Computed values

an N dangling bond (backed by three Ga) near the interface of HfO2 on GaN(0001), 1.2 Å into the GaN from interface 2, the N face, (000-1), of GaN against HfO2, total charge 0, reaction: N• + H2 → N-H + H by HSE06 (remark: one path at one site in one model; the released atom ends up bonded, not free; the products have a lower arrangement; not checked against measurements) → energy of the final state relative to the neutral dangling bond alone and H2 in the gas -1.29 eV